Computed values

Ca3Ga2Si3O12 garnet
functional: DFT (r2SCAN)
mean on site force constant (Ca): 164 N/m
mean on site force constant (Ga): 266 N/m
mean on site force constant (Si): 686 N/m
mean on site force constant (O): 286 N/m